compound  symmetry  functional  bulk modulus [GPa]
Sr4V4O11  Cmmm  r2SCAN  155